DFT results

Crystal & Space group & Case & Functional & Remark & Result \\
\hline
(B$_{3}$P$_{4}$H$_{16}$)(BF$_{4}$) & Cm & - & HSE06 & - & theoretical E$_{gap}$ 6.91 eV \\
Pb$_{4}$HfTiO$_{8}$ & P$\bar{4}$b2 & - & HSE06 & - & E$_{f}$ -2.07 eV per atom \\
Pb$_{3}$InTe$_{4}$ & Fm$\bar{3}$m & - & r²SCAN+rVV10 & - & cell volume per atom 33.5 Å³/atom \\
Ge$_{3}$SiS$_{8}$ & I$\bar{4}$ & - & r²SCAN & without LO-TO splitting & highest-frequency Γ mode without LO–TO splitting 573 cm-1 \\
Ba$_{8}$Hf$_{3}$Zr$_{5}$O$_{24}$ & R$\bar{3}$m & - & r²SCAN & - & E$_{f}$ -3.63 eV per atom \\
CdGa2SiN4 & R-3 & - & r²SCAN & - & energy above the convex hull of competing phases 304 meV atom⁻¹ \\
SiTe$_{2}$ & Fdd2 & temperature: 300 & Boltzmann equation in r²SCAN & - & average lattice thermal conductivity at 300 K from the Boltzmann transport equation with r2SCAN 0.34 W/m·K; κ$_{lat}$ along the lowest-conductivity axis (T = 300 K, BTE, r²SCAN) 0.20 W/m·K; ratio of largest to smallest principal lattice thermal conductivity at 300 K from the phonon Boltzmann equation at the r²SCAN level 2.15; mean relative phonon linewidth at 300 K (BTE, r2SCAN) 3.80 %; fraction of the phonon thermal conductivity carried by interband tunneling at 300 K (r2SCAN BTE) 33.00 % \\
Hf2Ti3GeO12 & Pc & - & r²SCAN & - & BTE-calculated LTC along the a axis at 300 K using r2SCAN 2.16 W/m·K; lattice contribution to the thermal conductivity along b at 300 K (Boltzmann transport, r2SCAN meta-GGA) 3.42 W/m·K; lattice thermal conductivity along [001] at 300 K obtained by solving the BTE with r2SCAN force constants 2.35 W/m·K; mean free path above which phonons carry half of the heat at 300 K (Boltzmann transport, r²SCAN) 12.7 nm; mean κ$_{lat}$ at 300 K with no phonon–isotope scattering (r2SCAN phonon BTE) 2.65 W/m·K; four-phonon scattering fraction for heat-carrying modes at 300 K from the Boltzmann transport equation with r2SCAN 7.0 % \\
LiZnAlSb2 & P-4m2 & - & HSE06 & - & theoretical E$_{gap}$ 1.24 eV \\
CdTe$_{2}$ & Pa$\bar{3}$ & temperature: 600, carriers: holes, doping: 19 & r²SCAN & - & p-type power factor anisotropy at 600 K (AMSET, best-axis peak over worst-axis value at the same doping) 1.0; maximum p-type thermoelectric figure of merit at 600 K (assumed κ$_{L}$) 0.85; deformation potential E$_{def}$ of the valence band 2.7 eV; high-frequency dielectric constant used as input to AMSET 12.6 \\
LiZnTiVN$_{4}$ & Pc & - & r²SCAN with the gap of HSE06, with independent particles & - & k$_{film}$(248 nm) 1.60; film refractive index at 248 nm 2.76 \\
FeGa$_{2}$N$_{3}$ & Pmn2$_{1}$ & - & Meep, on r²SCAN with the gap of HSE06 & - & wire-grid polarization extinction ratio (PER) at 193 nm 26.1 dB; wire grid polariser transmission at 193 nm 33 % \\